According to r²SCAN+rVV10, the reaction Si-O + CH3OH → Si-OCH3 + H-O of one molecule with one Si-O bond in PSG with a 1:8 P:Si atomic ratio (modeled as Si32P4O74) (one bond chosen as representative, 1.61 Å long, coordination 4 O at the attacked Si and 2 Si at the leaving O, angle at that O 162°) (remark: this method missed its lab check on reaction energies; the glass is a bond-switching model) has a ΔGr (T = 25 °C, pi = 1 bar for every gas) of 1.16 eV, a ΔGr (T = 400 °C, pi = 1 bar for every gas) of 1.83 eV and a ΔGr (T = 900 °C, pi = 1 bar for every gas) of 2.67 eV.
At the r²SCAN+rVV10 level, the reaction Si-N + HBr → Si-Br + H-N of one molecule with one Si-N bond in hydrogenated silicon-rich silicon nitride (SRN, a-SiN:H, H atomic fraction 13%) represented by Si52N56H16 (at one 1.74 Å bond picked for a low transition state and for a low product, with the attacked Si bonded to 2 N and 2 Si, and the leaving N to 1 H and 2 Si at angles of 113° and 138° to the bond) (remark: this method missed its lab check on reaction energies; the glass is a bond-switching model; the attacked bond doesn't fully break) shows a ΔGr (T = 25 °C, pi = 1 bar for every gas) of -0.04 eV, a ΔGr (T = 400 °C, pi = 1 bar for every gas) of 0.53 eV and a ΔGr (T = 900 °C, pi = 1 bar for every gas) of 1.26 eV.